Computed values

## O-covered Ir(111) (0.25 ML, fcc sites, 2×2), Cl atom (bonded to Nb, and to Ir of the surface; one of 2 alike) of intact adsorbed NbCl5, adsorbed at a surface density of 0.98 × 10¹⁴ per cm²
RPBE ΔSCF on r2SCAN+rVV10 geometries results
remark: not checked against measurements; partly dissociated, with a bond stretched by over 18%; at best metastable, as a reacted form is lower; a bond of the surface opens
ΔE_B(Cl 2p3/2) + Φ(adsorbate-free surface), relative to the average over 5 Cl bonded to Nb in gaseous NbCl5: -2.41 eV

## interstitial H in amorphous In-W oxide (In:W = 5:1), 165-atom sample no. 1
HSE06 + transition-state theory with r2SCAN prefactors results
remark: a learned potential made the glass; the activation energy is too high, to judge by measurements on In-Ga-Zn oxides
log₁₀ D_eff (cm² s⁻¹) at 100 °C, accounting for trapping in charge state -1, with the Fermi level at the conduction-band minimum: -19.0
log₁₀ D_eff (cm² s⁻¹) at 200 °C, accounting for trapping in charge state -1, with the Fermi level at the conduction-band minimum: -15.3
log₁₀ D_eff (cm² s⁻¹) at 300 °C, accounting for trapping in charge state -1, with the Fermi level at the conduction-band minimum: -12.8
log₁₀ D_eff (cm² s⁻¹) at 400 °C, accounting for trapping in charge state -1, with the Fermi level at the conduction-band minimum: -11.1

## a-GaZnO (Ga:Zn = 2:1), Ga atom (with a share of the trapped electrons; neighbours O at 1.87, 1.90 and 1.96 Å; nearest metal Zn at 2.71 Å; 2.79 Å from the defect) at interstitial H (charge -1; as a hydroxyl; nearest metals Zn at 2.3 Å, Ga at 2.4 Å, Ga at 2.5 Å, Ga at 2.7 Å and Ga at 2.8 Å)
LAK on r2SCAN geometries results
remark: such values missed their lab check; a learned potential made the glass; metals trap two of the electrons; includes a lasting rearrangement of the glass; the sign means little, as η is near 1
nuclear quadrupole coupling constant C_Q of ⁷¹Ga: 16.1 MHz
electric field gradient asymmetry parameter: 0.93

## the aqueous cleavage of the Si-Cl bond of Si(SiH3)3-Cl (a cluster model of silicon after a halogen's etch) by HF, 3 further explicit waters, etchant at 1 mol/L, associative path
PBE0-D3(BJ)/SMD//B3LYP-D4 results
remark: this method missed its lab check; the change with temperature is unreliable; a lower path may exist
log10 of the pseudo-first-order Eyring rate constant per bond in s⁻¹ at 80 °C and 1 mol/L etchant: 6.7

## α-alumina, Ge_Al–Si_Al, charge -2, C3 symmetry, local vibrational mode: the 2nd highest of 2
r2SCAN results
remark: its lab check passed, but had no case like this; may lie within the host's longitudinal optical band
harmonic frequency: 908 cm-1
harmonic wavenumber for ²⁸Si → ³⁰Si isotopic substitution at the Si atom of the defect: 905 cm-1

## amorphous In-Ga oxide (In:Ga = 1:5), O atom (neighbours Ga at 1.87 Å (which has 4 O), Ga at 1.90 Å (4 O), Ga at 2.03 Å (3 O); 2.57 Å from the defect) at an O vacancy holding one H (charge -1; as H on metal; the missing O was bonded to 1 In and 2 Ga; nearest metals In at 1.9 Å, Ga at 2.0 Å, Ga at 2.8 Å, Ga at 3.5 Å and Ga at 3.6 Å)
r2SCAN results
remark: such values missed their lab check; a learned potential made the glass; it may ionize in a larger cell; metals trap two of the electrons, and in HSE06 such forms are almost never as stable as charge +1
¹⁷O QCC (C_Q): 4.85 MHz
electric field gradient asymmetry parameter: 0.44

## SiHCl2 adsorbed on Co/Si-terminated CoSi(100) precovered with 1.3 iPr-amd per nm², 1.56 nm² cell, iPr-amd: N,N'-diisopropylacetamidinate
optB88-vdW//rev-vdW-DF2 results
remark: the same calculation in rev-vdW-DF2 missed its lab check on clean surfaces; the clean surface's cell may differ in width
ΔE_ads relative to the clean surface (positive = weaker adsorption): -0.29 eV

## a-InGaZnO (In:Ga:Zn = 2:1:3), Zn atom (bonded to 4 O; 3.06 Å from the defect) at an O vacancy holding one H (charge -1; as H on metal; the missing O was bonded to 2 In and 2 Zn; nearest metals In at 1.4 Å, In at 2.3 Å, Zn at 2.4 Å, Zn at 3.1 Å and Zn at 3.1 Å)
r2SCAN results
remark: such values missed their lab check; a learned potential made the glass; it may ionize in a larger cell; metals trap two of the electrons, and in HSE06 such forms are almost never as stable as charge +1
⁶⁷Zn C_Q: 12.8 MHz
electric field gradient asymmetry parameter: 0.21

## a-InZnO (In:Zn = 2:1), O atom (bonded to 3 In; 2.64 Å from the defect) at an O vacancy holding one H (charge -1; as H on metal; the missing O was bonded to 3 In; nearest metals In at 1.7 Å, In at 2.3 Å, In at 2.5 Å, In at 3.0 Å and In at 3.0 Å)
r2SCAN results
remark: not checked against measurements; a learned potential made the glass; the structure isn't a minimum in HSE06; it may ionize in a larger cell; metals trap two of the electrons, and in HSE06 such forms are almost never as stable as charge +1; without the cell's charged background, about 0.2 eV higher per unit of positive charge; with the core hole its sign may differ
initial-state contribution to the O 1s binding energy shift from the average over O atoms in the defect-free film: -0.08 eV
initial-state oxygen 1s core-electron binding energy minus that of the same atom without the defect: -0.30 eV

## the reaction Al(C2H5)Br* → AlBr* + C2H5* on Al-terminated D023-ZrAl3(110)
harmonic transition-state theory on optB88-vdW//rev-vdW-DF2 results
remark: the same calculation in rev-vdW-DF2 missed its lab check on barriers
log10 of the forward rate constant in s⁻¹ at 200 °C: 7.8
log10 of the forward rate constant in s⁻¹ at 300 °C: 8.6
log10 of the forward rate constant in s⁻¹ at 400 °C: 9.1
log₁₀(k_−1/s⁻¹), reverse step, per site with θ = 1 for each reacting adsorbate, T = 300 °C: 11.8

## clean Co(0001), ordered monolayer of the carboxylic acid C12H24O3 (R-COOH → RCOO* + ½ H2, R = 11-hydroxyundecyl), grafting density 4.76 molecules/nm², 1 per simulation cell
rev-vdW-DF2 results
remark: not checked against measurements
average reaction energy per adsorbate (uncoated surface and gas as reference, negative = favourable): -1.98 eV
energy change per unit area on reaction of the gas with the uncoated surface (negative if energy is released): -9.4 eV/nm²
work function Φ of the uncoated substrate: 5.23 eV

## hydroxylated β-Ga2O3(010) (5.8 terminal OH/nm², 5.8 bridging OH/nm²), band of the Ga-O stretch of OH bonded to Ga (mixed with the antisymmetric Ga-O stretch of OH bonded to two Ga; the 3rd highest in wavenumber of 3 such; 2 modes per cell), computational cell 1.4 nm² in area
r2SCAN+rVV10 results
remark: not checked against measurements; noisy force constants
absolute IR intensity A per cell (E-field perpendicular to the surface): 8.7 km/mol

## polar orthorhombic (Pca21) ZrO2 with Ga on 12.5% of the cation sites and compensating vacancies on 3.12% of the O sites, (111) film at +2% biaxial strain, one quasi-random Zr28Ga4O62 cell, lowest unconstrained path found for polarization reversal in 32 formula units
r2SCAN+rVV10 results
remark: the polar phase is strongly distorted
volume per cation at the transition state: 33.86 Å3
theoretical energy band gap (at the transition state): 4.09 eV

## aluminum nitride (P63mc, #186), Y substituting for Al at a c-type threading screw dislocation (TSD), screw dislocation, b = [0001], line parallel to b, lowest-energy core configuration found, 1 defect per 10.0 Å of dislocation length
dielectric-dependent r2SCAN hybrid on r2SCAN geometries results
remark: the same calculation in r2SCAN missed its lab check in Si
E_b to the dislocation (q = 0, E_b > 0 attractive): 4.22 eV

## zinc-blende gallium arsenide, V_As–H_i, net spin moment: 1 μB for charge -1, 0 μB for charge -2
DD-r2SCAN results
remark: one charge is never the lowest (negative U); the same atoms are lower as another defect; one vibration describes it poorly; from an extrapolated curve; such barriers missed their lab check, and real ones can be far lower
Marcus-theory energy barrier to electron capture, initial charge -1: 0.03 eV
classical hole capture barrier at charge -2 from the configuration coordinate diagram: 0.76 eV
Marcus barrier for hole capture in charge state -2: 0.06 eV

## 4H-silicon carbide (P63mc, #186), Ru_Si, h configuration on the Si sublattice, M(q = +1) = 1 μ_B, M(q = 0) = 0 μ_B
HISS results
remark: such values missed their lab check
photon energy of vertical emission on electron capture at charge +1, if radiative: 2.52 eV
vertical electron photoionization energy of the defect in charge state 0: 3.05 eV
vertical PL energy, valence band hole captured by the defect at q = 0: 0.64 eV
E_abs for hole photoemission to the valence band from q = +1 (vertical): 1.16 eV

## reconstructed C54 TiSi2(001) slab with 0.6 I per nm² adsorbed, periodic surface cell, 1.57 nm² in area
r2SCAN+rVV10 results
remark: from a provisional projection
avg. ICOHP of intact Ti–Si/Ti–Ti back bonds, before modification, surface Ti binding 1 added I: -1.87 eV
post-modification mean ICOHP of intact back-bonds to Si and Ti at surface Ti sites with 1 added I: -1.72 eV

## Sc–O bond cleavage in Sc(OH)F(H2O)-OSc(OH)2(H2O) (a cluster model of Sc2O3) by OH⁻ in aqueous solution, hydrolytic pathway, 1 M etchant, 3 added explicit waters
LC-ωPBE-D3(BJ)/SMD//B3LYP-D4 results
remark: this method missed its lab check; the change with temperature is unreliable; the metal has fewer neighbors than in many solids, so may react far more easily than its film; the metal may hold too few waters; ωB97M-V's barriers on metals are below measured ones; forms with a further bridge, which can be much lower, were left out
log10 of the pseudo-first-order Eyring rate constant per bond in s⁻¹ at 80 °C and 1 mol/L etchant: 8.1

## inward diffusion of N at the Al-terminated γ-TiAl(110) surface, indices of the four-atom cell, 1.5 N atoms/nm², from its most stable site up to 2.15 Å deep to that 2.15 to 5 Å deep
RPBE + harmonic transition-state theory on rescaled rev-vdW-DF2 geometries and vibrations results
remark: not checked against measurements
common logarithm of the first-order rate constant (s⁻¹) at 200 °C: -11.1
common logarithm of the first-order rate constant (s⁻¹) at 300 °C: -6.9
common logarithm of the first-order rate constant (s⁻¹) at 400 °C: -3.9

## reconstructed clean m-HfO2(001) surface, subsequently with S substituted for O at 11.4 nm⁻², recoil ejection of HfS from the surface, E_kick = 19.54 eV away from the surface along its normal, on HfS as a whole incl. bridging ligands, single run, 2 Hf-O, 4 Hf-S and 2 S-Hf anchoring bonds, Hf 1.36 Å below the topmost atom, 1.06 nm² cell, 0 K
r2SCAN molecular dynamics results
potential energy change ΔV at 301.03 fs along the trajectory: 12.99 eV
potential energy change ΔV at 349.03 fs along the trajectory: 13.45 eV

## ruthenium (P63/mmc, #194), interstitial-substitutional O-P pair (P on the Ru site), 96-site supercell, pair distance 1.67 Å, no shared host neighbors, O coordinated to 4 Ru
r2SCAN results
remark: not checked against measurements
pair binding energy (positive when binding is favorable): 1.307 eV

## zinc-blende ZnSe (F-43m), In on Zn's site next to N on Se's site, charge 0, C3v symmetry, local vibrational mode: the 2nd highest of 2, 2-fold degenerate
PBEsol at r2SCAN's lattice results
vibrational wavenumber in the harmonic approximation using a cell with 64 sites and a single k point: 507 cm-1

## a-SnO2, one Kr atom, at rest in the lowest-energy site of one cell, centered 2.69 Å from the nearest atom of the pristine glass, shortest contact Kr–O 2.83 Å
r2SCAN+rVV10 results
remark: a learned potential made the glass
Bader charge on Kr: 0.01 e
largest shift in position of a host atom: 0.16 Å
glass strain energy: 0.15 eV

## second intermediate in the aqueous cleavage of the Si-O bond of Si(OSiH3)2(OH)-OH (a cluster model of SiO2) by two HF, 3 further explicit waters, etchant at 1 mol/L, its parts already together, associative path; at this point: adduct
B3LYP-D4/C-PCM results
Si–O distance to the leaving group: 1.856 Å
Si–F distance to the incoming group: 1.719 Å
angle of the new bond relative to the bond to the leaving group: 180 deg

## (100) surface of LiF, ligand transfer F* + CH3COCl → Cl* + CH3COF, which hands Cl to a top Li atom (originally bonded to 5 F), periodic surface cell, 1.18 nm² in area
r2SCAN+rVV10 results
remark: the saddle may be that of another motion
change in zero-point energy from the adsorbed state to the transition state: 0.03 eV
zero-point energy correction to the transition-state energy, relative to the separated reactants: 0.05 eV

## a-InZnO (In:Zn = 5:1), O atom (bonded to 3 In; to 4 In without the defect; 3.67 Å from the defect) at interstitial H (charge -1; as a hydroxyl; nearest metals In at 2.5 Å, In at 2.5 Å, In at 2.6 Å, In at 2.9 Å and In at 2.9 Å)
r2SCAN results
remark: such values missed their lab check; a learned potential made the glass; the structure isn't a minimum in HSE06; it may ionize in a larger cell; metals trap two of the electrons, and in HSE06 such forms are almost never as stable as charge +1; includes a lasting rearrangement of the glass
¹⁷O QCC (C_Q): 3.51 MHz
electric field gradient asymmetry parameter: 0.18

## V_O near the interface of orthorhombic Hf0.5Zr0.5O2 with its (100) face on amorphous Al2O3, 1.3 Å into the amorphous Al2O3 from interface 1, total charge +1, reaction: H in the O vacancy → the vacancy + H on a nearby anion
HSE06 + transition-state theory with a kT/h prefactor results
remark: one path at one site in one model; not checked against measurements
decadic logarithm of the forward rate constant in 1/s, corrected for zero-point energy, at 125 °C: -15.4
decadic logarithm of the forward rate constant in 1/s, corrected for zero-point energy, at 400 °C: -3.6

## a-InGaO (In:Ga = 1:1), O atom (bonded to 2 In and 1 Ga; to 1 In and 2 Ga without the defect; 2.51 Å from the defect) at an O vacancy with one H 3.0 Å away (charge +1; as H on metal; the missing O was bonded to 2 In and 2 Ga; the metals nearest to the vacant site are In at 2.2 Å, Ga at 2.4 Å, Ga at 2.4 Å, In at 2.8 Å and Ga at 3.4 Å)
HSE06 on r2SCAN geometries results
remark: such values missed their lab check; a learned potential made the glass
¹⁷O QCC (C_Q): 4.57 MHz

## sphalerite zinc telluride, Pd_Zn
r2SCAN+rVV10 with HSE06 band edges results
remark: spin-orbit coupling matters here, and is left out; less sure for a partly filled d or f shell
(+/0) donor level above the valence band: 0.24 eV
(+/0) donor level below the conduction band: 2.08 eV
(0/-) acceptor level above the valence band: 0.91 eV
(0/-) acceptor level below the conduction band: 1.42 eV
(-/2-) double acceptor level above the valence band: 1.61 eV
(-/2-) double acceptor level below the conduction band: 0.71 eV

## HZO (Pc, #7), Al_Hf–La_Hf, polar orthorhombic phase, Hf and Zr in alternate (001) planes, charge -2, atom: O with 1 Al at 1.85 Å, 1 Zr at 2.04 Å and 1 La at 2.31 Å, 1.8 Å from the defect
PBEsol ΔSCF on r2SCAN geometries results
remark: such values missed their lab check
O 1s binding energy shift with respect to the corresponding site in the pristine bulk: -0.50 eV
O 1s core-level binding energy shift relative to the average over O sites in the perfect crystal: -0.73 eV

## wurtzite InN (P63mc), vacancy on N's site, charge +3
HSE06 (partly with r2SCAN force constants) + T-matrix results
remark: not checked against measurements; the defect's scattering is probably a little low; a charged defect's resonance can depend on the cell's size; a lower structure may have been missed; this charge state may not be the stable one
lowest resonant phonon-scattering frequency, sharp or broad, from the scattering phase shifts: 1.9 THz

## TiB2 (P6/mmm), N migration by the interstitial mechanism, at the highest saddle for diffusion within the (001) plane, N next to 1 B
r2SCAN results
remark: rough, from a coarse k-mesh
trace of the relaxation volume tensor: 10.2 Å3